First-principles data

a-Ga-Zn-O (cation ratio Ga:Zn = 1:1), Zn atom (bonded to 4 O; 3.83 Å from the defect) at an O vacancy (charge 0; the missing O was bonded to 2 Ga and 1 Zn; nearest metals Ga at 1.5 Å, Ga at 1.7 Å, Ga at 3.5 Å, Ga at 3.6 Å and Zn at 3.6 Å)
functional: HSE06 on r2SCAN geometries
remark: such values missed their lab check; a learned potential made the glass; includes a lasting rearrangement of the glass
⁶⁷Zn quadrupolar coupling constant C_Q: 18.8 MHz

hydroxylated (-111) surface of monoclinic HfO2 with 2.3 terminal OH/nm² and 2.3 bridging OH/nm², band of the bend of OH bonded to Hf and Zr (the higher in wavenumber of 2 such; one mode per cell) at the reacting site after the step O-H* + ZrCl4 → O-ZrCl3* + HCl, 1.3 nm² cell
functional: PBEsol
remark: not checked against measurements; the product may have lower forms
IR intensity per cell from the dynamic dipole normal to the surface: 64 km/mol

bare Cu(111), one impact of a neutral 50 eV Ar atom, incident at 75° from the normal, on a line that passes 1.68 Å from Cu at the top and 0.98 Å from Cu at the top, slab at 0 K
functional: r2SCAN molecular dynamics
remark: the error in the total energy is over a tenth of the energy lost; one trajectory, not a mean
kinetic energy of the retained atoms at the end of the 210 fs run: 0.69 eV
increase in potential energy at the end of the 210 fs run: 0.67 eV
heat carried away to the surrounding material via damping during the entire 210 fs simulation: 0.58 eV

NTa2 (P-31m), vacancy-mediated migration of lanthanum, on Ta's site, paired with a vacancy of Ta, rich limits set by the pure elements or spontaneous vacancies, ignoring other compounds
functional: RPBE on r2SCAN geometries
remark: the same calculation in r2SCAN missed its lab check; diffusion in real samples may be far faster
Ea for diffusion, equilibrium cv, Ta-rich: 5.43 eV
Ea for diffusion, equilibrium cv, N-rich: 4.25 eV

bixbyite In2O3 (Ia-3), Zr on In's site next to a vacancy of In, charge -1, spin 1/2, on the In site with 6 O at a mean 2.18 Å and the In site with 6 O at a mean 2.19 Å, about C1 symmetry
functional: PBEsol on HSE06 geometries
remark: this charge is never the stable one
total spin-up minus spin-down population of the In atoms: -0.02 electrons
total spin-up minus spin-down population of the O atoms: 1.02 electrons
total spin-up minus spin-down population of the Zr atoms: 0.00 electrons

amorphous 2:3:1 indium-gallium-zinc oxide, In atom (bonded to 6 O; 3.69 Å from the defect) at an O vacancy (charge +2; the missing O was bonded to 1 In and 2 Ga; nearest metals Ga at 1.9 Å, In at 2.0 Å, Ga at 2.2 Å, In at 2.9 Å and Ga at 3.6 Å)
functional: r2SCAN
remark: such values missed their lab check, which had only other elements; a learned potential made the glass; includes a lasting rearrangement of the glass; the sign means little, as η is near 1
¹¹⁵In quadrupolar coupling constant C_Q: 94 MHz
quadrupole asymmetry parameter η: 0.90

CNTi2 (I41/amd), tin dopant on a nitrogen site (Sn_N), an ordered alloy
functional: optB86b-vdW on r2SCAN geometries
remark: not checked against measurements
E_sol(Sn) vs. bulk Sn and N2: 9.99 eV

HfO4Zr (Pc), silicon dopant on a hafnium site paired with a silicon dopant on a hafnium site (Si_Hf–Si_Hf), polar orthorhombic phase, Hf and Zr in alternate (001) planes, charge -1, spin 1/2, about C1 symmetry, nucleus: Hf with 7 O at 2.10 to 2.24 Å, 3.68 Å from the atom with the most spin
functional: r2SCAN on HSE06 geometries
remark: hardly checked against measurements for such a metal; this charge is never the stable one; the isotropic part lacks core polarization
isotropic hyperfine coupling constant of ¹⁷⁷Hf: 12.2 MHz
¹⁷⁷Hf anisotropic hyperfine parameter b (A∥ = a + 2b): -0.33 MHz

HfCp(NMe2)3 adsorbed on bare InP(110), coverage 0.68 per nm², intact
functional: ωB97M-V//r2SCAN+rVV10
remark: the same calculation in r2SCAN+rVV10 missed its lab check
adsorption energy (negative if bound): -1.61 eV

initially bare ZrN(100), after adsorbing 14.3 S per nm², 0.84 nm² cell
functional: r2SCAN+rVV10
remark: a rebuilt layer, which a real surface needn't reach; its electronic state is in doubt; the slab may be too thin
N_broken (back bonds, per cell): 40

gaseous MgC18H40N2Si2 in the saturated vapor over solid Mg2(C9H20NSi)4 (C9H20NSi has SMILES C[Si](C)(C)[N-]C1CCCCC1), molecular crystal, space group P-1, 1 formula unit per primitive cell
functional: r2SCAN+rVV10//rev-vdW-DF2
remark: the same calculation in rev-vdW-DF2 missed its lab check on differences between like compounds; melting and decomposition are ignored; a very soft mode may overstate the entropy and pressure
mol. frac. at temp. where VP is 1 Torr: 0.98

bilayer In2S3 in the α-In2Se3 structure, fourfold sides facing inward, on the sliding path from AcBbA BcCaB to AcBbA CaAbC stacking, at -2% biaxial strain, sites lettered from the bottom, anions in capitals
functional: r2SCAN+rVV10
remark: not checked against measurements; a layer's own planes slip at some shifts, so it may keep its form only by symmetry
EDW (shear wall, FK model): 0.651 eV/nm
tensile DW energy (FK model): 1.226 eV/nm
width of a tensile stacking boundary according to the Frenkel-Kontorova model: 7.23 nm

CNb (Fm-3m), vacancy-mediated migration of platinum, on C's site, paired with a vacancy of C
functional: optB86b-vdW on r2SCAN geometries
remark: the same calculation in r2SCAN missed its lab check
Ea for diffusion at constant cv: 3.09 eV

Q³ α-cristobalite SiO2(101) surface (4.9 SiOH nm⁻²), band of the Si-O stretch of OH bonded to Si (the lower in wavenumber of 2 such; one mode per cell) at the reacting site after the step O-H* + SiMe2(NMe2)2 → O-SiMe(NMe2)2* + CH4, 1.6 nm² cell
functional: rev-vdW-DF2
remark: not checked against measurements; the product may have lower forms
IR intensity per cell from the dynamic dipole normal to the surface: 0.0 km/mol

SiH4* dissociation to SiH3* + H* on the (112) face of Si-terminated tetragonal MoSi2 carrying 9.7 CO per nm², 1.24 nm² cell
functional: harmonic transition-state theory on RPBE//rev-vdW-DF2
remark: the surface itself rearranges; an adsorbed state may be short-lived; the layer has a lower arrangement that the search missed; may include a further rebuilding of the surface; the reactant is unbound in this method, so this means little
base-10 logarithm of the forward reaction rate constant in s⁻¹ at 200 °C: -18.1
base-10 logarithm of the forward reaction rate constant in s⁻¹ at 300 °C: -12.9
base-10 logarithm of the forward reaction rate constant in s⁻¹ at 400 °C: -9.2

dissociation of Rh(acac)3* into Rh(acac)2* and acac* on Rh(111) with 23.5 preadsorbed B atoms per nm², 1.57 nm² cell, acac: acetylacetonate
functional: harmonic transition-state theory on r2SCAN+rVV10//rev-vdW-DF2
remark: the same calculation in rev-vdW-DF2 missed its lab check on clean surfaces' barriers; the layer has a lower arrangement that the search missed; the surface itself rearranges; the energy of spin polarization is rev-vdW-DF2's; the search may have missed a lower arrangement of the layer; DFT didn't follow the whole path; the slab's lower magnetic state isn't used; may be too fast, as any rise to the separated fragments isn't counted
log10 γ at 300 °C, γ = reaction probability per gas-surface collision: -2.7